r²SCAN run on Sc6Ir5In in No. 71 finished: N_3d(E_F) of Sc in states/(eV·Sc atom) = 0.099, N_5d(E_F) of Ir in states/(eV·Ir atom) = 0.22, N_5s(E_F) of In in states/(eV·In atom) = 0.078, N_5p(E_F) of In in states/(eV·In atom) = 0.17
r²SCAN run on PtTi4S8 in No. 12 finished: N_5d(E_F) of Pt in states/(eV·Pt atom) = 0.31, N_3d(E_F) of Ti in states/(eV·Ti atom) = 0.48, N_3p(E_F) of S in states/(eV·S atom) = 0.085
r²SCAN run on ScPdCuZn in No. 216 finished: N_3d(E_F) of Sc in states/(eV·Sc atom) = 0.89, N_4d(E_F) of Pd in states/(eV·Pd atom) = 0.16, N_3d(E_F) of Cu in states/(eV·Cu atom) = 0.093, N_3d(E_F) of Zn in states/(eV·Zn atom) = 0.008
r²SCAN run on Ta6O in No. 12 finished: N_5d(E_F) of Ta in states/(eV·Ta atom) = 0.55, N_2p(E_F) of O in states/(eV·O atom) = 0.035
r²SCAN run on CaMg3Ge2 in No. 12 finished: N_3d(E_F) of Ca in states/(eV·Ca atom) = 0.22, N_4s(E_F) of Ge in states/(eV·Ge atom) = 0.030, N_4p(E_F) of Ge in states/(eV·Ge atom) = 0.23
r²SCAN run on Ba2Sr6IrPt in No. 225 finished: N_5d(E_F) of Ba in states/(eV·Ba atom) = 1.50, N_4d(E_F) of Sr in states/(eV·Sr atom) = 0.58, N_5d(E_F) of Ir in states/(eV·Ir atom) = 0.22, N_5d(E_F) of Pt in states/(eV·Pt atom) = 0.097
r²SCAN run on Ba2ZnGa3 in No. 69 finished: N_5d(E_F) of Ba in states/(eV·Ba atom) = 0.63, N_3d(E_F) of Zn in states/(eV·Zn atom) = 0.011, N_4s(E_F) of Ga in states/(eV·Ga atom) = 0.020, N_4p(E_F) of Ga in states/(eV·Ga atom) = 0.69
r²SCAN run on MgGa in No. 88 finished: N_4s(E_F) of Ga in states/(eV·Ga atom) = 0.064, N_4p(E_F) of Ga in states/(eV·Ga atom) = 0.42
r²SCAN run on Ag6NbF12 in No. 148 finished: N_4d(E_F) of Ag in states/(eV·Ag atom) = 0.77, N_4d(E_F) of Nb in states/(eV·Nb atom) = 0.041, N_2p(E_F) of F in states/(eV·F atom) = 0.15
r²SCAN run on Y2TiIr3 in No. 194 finished: N_4d(E_F) of Y in states/(eV·Y atom) = 0.34, N_3d(E_F) of Ti in states/(eV·Ti atom) = 0.75, N_5d(E_F) of Ir in states/(eV·Ir atom) = 0.19
r²SCAN run on La2Ru2Al in Cmce finished: N_5d(E_F) of La in states/(eV·La atom) = 0.56, N_4f(E_F) of La in states/(eV·La atom) = 0.045, N_4d(E_F) of Ru in states/(eV·Ru atom) = 0.46, N_3p(E_F) of Al in states/(eV·Al atom) = 0.27
r2SCAN+U run on VW4O12 in No. 69 finished: N_3d(E_F) of V in states/(eV·V atom) = 0.022, N_5d(E_F) of W in states/(eV·W atom) = 0.23, N_2p(E_F) of O in states/(eV·O atom) = 0.018
r2SCAN+rVV10 run on HgTaS2 in No. 166 finished: N_5d(E_F) of Hg in states/(eV·Hg atom) = 0.004, N_5d(E_F) of Ta in states/(eV·Ta atom) = 1.02, N_3p(E_F) of S in states/(eV·S atom) = 0.19
r²SCAN run on Pt3AlB in No. 167 finished: N_5d(E_F) of Pt in states/(eV·Pt atom) = 0.11, N_3p(E_F) of Al in states/(eV·Al atom) = 0.10, N_2p(E_F) of B in states/(eV·B atom) = 0.10
r²SCAN run on LaMgPdSi2 in No. 119 finished: N_5d(E_F) of La in states/(eV·La atom) = 0.42, N_4f(E_F) of La in states/(eV·La atom) = 0.063, N_4d(E_F) of Pd in states/(eV·Pd atom) = 0.15, N_3p(E_F) of Si in states/(eV·Si atom) = 0.24
r²SCAN run on Zr2Zn3Al in No. 69 finished: N_4d(E_F) of Zr in states/(eV·Zr atom) = 1.00, N_3d(E_F) of Zn in states/(eV·Zn atom) = 0.016, N_3p(E_F) of Al in states/(eV·Al atom) = 0.15
r²SCAN run on NbV6Ru5 in Cmmm finished: N_4d(E_F) of Nb in states/(eV·Nb atom) = 0.22, N_3d(E_F) of V in states/(eV·V atom) = 1.36, N_4d(E_F) of Ru in states/(eV·Ru atom) = 0.47
r2SCAN+rVV10 run on CuTe2 in No. 58 finished: N_3d(E_F) of Cu in states/(eV·Cu atom) = 0.29, N_5s(E_F) of Te in states/(eV·Te atom) = 0.012, N_5p(E_F) of Te in states/(eV·Te atom) = 0.56
r²SCAN run on ScMoB3 in Cmcm finished: N_3d(E_F) of Sc in states/(eV·Sc atom) = 0.21, N_4d(E_F) of Mo in states/(eV·Mo atom) = 0.44, N_2p(E_F) of B in states/(eV·B atom) = 0.070
r²SCAN run on CaPt3B in No. 187 finished: N_3d(E_F) of Ca in states/(eV·Ca atom) = 0.10, N_5d(E_F) of Pt in states/(eV·Pt atom) = 0.078, N_2p(E_F) of B in states/(eV·B atom) = 0.078
r²SCAN run on Sr2RhC2 in P-3m1 finished: N_4d(E_F) of Sr in states/(eV·Sr atom) = 0.75, N_4d(E_F) of Rh in states/(eV·Rh atom) = 0.27, N_2p(E_F) of C in states/(eV·C atom) = 0.20
r²SCAN run on Nb5Pd2 in No. 139 finished: N_4d(E_F) of Nb in states/(eV·Nb atom) = 0.95, N_4d(E_F) of Pd in states/(eV·Pd atom) = 0.22
r²SCAN run on EuAmV2O8 in No. 119 finished: N_5d(E_F) of Eu in states/(eV·Eu atom) = 0.021, N_4f(E_F) of Eu in states/(eV·Eu atom) = 4.95, N_6d(E_F) of Am in states/(eV·Am atom) = 0.037, N_5f(E_F) of Am in states/(eV·Am atom) = 3.41, N_3d(E_F) of V in states/(eV·V atom) = 0.053, N_2p(E_F) of O in states/(eV·O atom) = 0.082
r²SCAN run on Ba5Mg in No. 123 finished: N_5d(E_F) of Ba in states/(eV·Ba atom) = 0.79